{"compound": "amorphous SiO2 with 2.1 OSiMe3 and 2.1 OH per nm²", "system": "surface C atom (bonded to 3 H, and to C of the adsorbate; 0.1 Å below the adsorbate-free surface's top heavy atom) beside reacted acetylacetone (enol) (turned into C6H11O2 (with CH3 from the slab, on Si)), coverage 0.69 per nm²", "method": "r2SCAN on r2SCAN+rVV10 geometries", "remark": "one small patch, and a learned potential made the glass; the surface is metastable, as it has a lower form; other products may be lower", "C Bader charge (ground state) [e]": 0.01, "Bader charge on core-ionised C, counting the hole's positive charge [e]": -1.08}
{"compound": "OH-terminated m-HfO2(-111) (terminal OH: 2.3 nm⁻², bridging OH: 2.3 nm⁻²)", "system": "C atom (bonded to 3 H and Hf, and to Hf of the surface) of intact adsorbed HfCp2Me2, surface coverage 0.76 nm⁻²", "method": "r2SCAN on r2SCAN+rVV10 geometries", "C Bader charge (ground state) [e]": -0.52, "Bader charge on core-ionised C, counting the hole's positive charge [e]": -1.28, "adsorbate Bader electron gain in the core-hole state (overstates charge transfer)": 0.13}
{"compound": "clean β-Si3N4(0001) surface", "system": "C atom (in C4H10AlO; bonded to H, O and 2 C) of the adsorbed product of the step AlMe2(OiPr) → AlMe(OiPr)* + Me*, surface coverage 0.67 nm⁻²", "method": "r2SCAN on r2SCAN+rVV10 geometries", "remark": "the surface is metastable, as it has a lower form; the product may have lower forms", "C Bader charge (ground state) [e]": 0.39, "Bader charge on core-ionised C, counting the hole's positive charge [e]": -0.63, "adsorbate Bader electron gain in the core-hole state (overstates charge transfer)": 0.16}
{"compound": "4H-SiC", "system": "arsenic–beryllium defect pair (As_Si–Be_Si), 4H polytype, charge -1, on the Si site with 4 C at 1.89 to 1.90 Å, atom: C with 2 Si at 1.86 Å, 1 As at 1.88 Å and 1 Be at 1.91 Å, 1.9 Å from the defect", "method": "r2SCAN", "net Bader charge on C in the ground state [e]": -2.19, "Bader charge difference Δq of C (defective minus pristine crystal) [e]": 0.54}
{"compound": "clean α-Al2O3(0001)", "system": "C atom (bonded to 3 H and N; C-N 1.49 Å; one of 2 alike) of intact adsorbed Ta(NMe2)5, surface coverage 0.73 nm⁻²", "method": "r2SCAN on r2SCAN+rVV10 geometries", "remark": "partly dissociated, with a bond stretched by over 18%; at best metastable, as a reacted form is lower", "C Bader charge (ground state) [e]": 0.30, "Bader charge on core-ionised C, counting the hole's positive charge [e]": -0.81, "adsorbate Bader electron gain in the core-hole state (overstates charge transfer)": 0.10}